DFT results

DFT-r2SCAN run on ordered AlP0.2Sb0.8 (space group #82), +2.4% biaxial strain in the (001) plane finished: energy relative to the unstrained structure = 9.093 meV atom⁻¹, half-trace of the in-plane stress tensor (compression negative) = 2.154 GPa
PET-MAD-S 1.6+D3(BJ) (machine-learned potential) run on SrRu2O6 (space group #162), -3% biaxial strain in the (0001) plane finished: energy relative to the unstrained structure = 18.99 meV atom⁻¹, half-trace of the in-plane stress tensor (compression negative) = -7.455 GPa
PET-MAD-S 1.6 (machine-learned potential) run on Na2YBiTe3Se (space group #6), +2% biaxial strain in the (010) plane, other dimensions held finished: energy relative to the unstrained structure = 4.776 meV atom⁻¹, half-trace of the in-plane stress tensor (compression negative) = 1.190 GPa
MACE-MPA-0 (machine-learned potential) run on NaScBi2O6 (space group #146), +3% biaxial strain in the (0001) plane finished: energy relative to the unstrained structure = 15.51 meV atom⁻¹, half-trace of the in-plane stress tensor (compression negative) = 5.519 GPa
DFT-PBEsol run on In4S4TeSe (space group #44), +4.5% shear strain between [010] and [001] finished: energy relative to the unstrained structure = 2.366 meV atom⁻¹, shear stress component = 0.547 GPa
DFT-PBEsol run on CaC2-type SrC2, -4.5% biaxial strain in the (001) plane, other dimensions held finished: energy relative to the unstrained structure = 34.93 meV atom⁻¹, half-trace of the in-plane stress tensor (compression negative) = -7.389 GPa
SevenNet-0 (machine-learned potential) run on kesterite MgCu2SnSe4, +4.5% shear strain between [110] and [001] finished: energy relative to the unstrained structure = 2.995 meV atom⁻¹, shear stress component = 0.872 GPa
PET-OMat-S (machine-learned potential) run on α-AlAsO4, -0.75% biaxial strain in the (0001) plane finished: energy relative to the unstrained structure = 0.316 meV atom⁻¹, half-trace of the in-plane stress tensor (compression negative) = -0.465 GPa
SevenNet-l3i5 (machine-learned potential) run on CeSnO4 (space group #123), -4.5% biaxial strain in the (001) plane, other dimensions held finished: energy relative to the unstrained structure = 81.44 meV atom⁻¹, half-trace of the in-plane stress tensor (compression negative) = -24.88 GPa
PET-OMat-S (machine-learned potential) run on ordered Sn0.25Si0.75 (space group #156), -1% uniaxial strain along [0001] finished: energy relative to the unstrained structure = 1.044 meV atom⁻¹, applied uniaxial stress (σ > 0 for tension) = -1.415 GPa
DFT-r2SCAN run on 15R-ZnS, +4.5% biaxial strain in the (0001) plane finished: energy relative to the unstrained structure = 36.48 meV atom⁻¹, half-trace of the in-plane stress tensor (compression negative) = 6.199 GPa
DFT-PBEsol run on Mg2SeTe (space group R-3m), +0.5% uniaxial strain along [1-100] finished: energy relative to the unstrained structure = 0.153 meV atom⁻¹, applied uniaxial stress (σ > 0 for tension) = 0.450 GPa
DFT (LDA) run on wurtzite CdO, +4.5% biaxial strain in the (10-10) plane finished: energy relative to the unstrained structure = 14.35 meV atom⁻¹, half-trace of the in-plane stress tensor (compression negative) = 3.601 GPa
PET-OMAD-S (machine-learned potential) run on ZnAlBO4 (space group #82), +1.6% biaxial strain in the (001) plane finished: energy relative to the unstrained structure = 3.021 meV atom⁻¹, half-trace of the in-plane stress tensor (compression negative) = 3.144 GPa
GFN1-xTB (tight binding) run on ordered AlP0.5As0.5 (space group #115), -2.4% uniaxial strain along [001] finished: energy relative to the unstrained structure = 2.217 meV atom⁻¹, applied uniaxial stress (σ > 0 for tension) = -1.335 GPa
GFN1-xTB (tight binding) run on CGe2Si5 (space group #121), +2.25% shear strain between [110] and [001] finished: energy relative to the unstrained structure = 2.006 meV atom⁻¹, shear stress component = 1.493 GPa
r2SCAN+D3(BJ) run on ordered GaTe0.5Se0.5 (space group #187), +2.4% uniaxial strain along [11-20], other dimensions held finished: energy relative to the unstrained structure = 4.197 meV atom⁻¹, applied uniaxial stress (σ > 0 for tension) = 1.996 GPa
DFT (LDA) run on MgBeGe2P4 (space group #82), -1.2% biaxial strain in the (001) plane finished: energy relative to the unstrained structure = 2.173 meV atom⁻¹, half-trace of the in-plane stress tensor (compression negative) = -1.516 GPa
DFT (LDA) run on Sn7Se2Te5 (space group #12), +4.5% shear strain between [100] and [010] finished: energy relative to the unstrained structure = 10.81 meV atom⁻¹, shear stress component = 2.652 GPa
r2SCAN+D4 run on MgCdSeS (space group #25), -1.5% biaxial strain in the (001) plane finished: energy relative to the unstrained structure = 4.279 meV atom⁻¹, half-trace of the in-plane stress tensor (compression negative) = -2.300 GPa
N12 run on K4Cu4SeS3 (space group #44), +2.4% biaxial strain in the (010) plane, other dimensions held finished: energy relative to the unstrained structure = 9.870 meV atom⁻¹, half-trace of the in-plane stress tensor (compression negative) = 3.106 GPa
SevenNet-0 (machine-learned potential) run on NaHS (space group #87), +1.2% biaxial strain in the (001) plane finished: energy relative to the unstrained structure = 0.601 meV atom⁻¹, half-trace of the in-plane stress tensor (compression negative) = 0.406 GPa
r2SCAN+D3(BJ) run on Sr2SeH2 (space group #139), +6.75% shear strain between [110] and [001] finished: energy relative to the unstrained structure = 5.905 meV atom⁻¹, shear stress component = 1.456 GPa
SevenNet-0 (machine-learned potential) run on PtTe2 (space group P-3m1), -2.4% biaxial strain in the (0001) plane finished: energy relative to the unstrained structure = 2.556 meV atom⁻¹, half-trace of the in-plane stress tensor (compression negative) = -0.484 GPa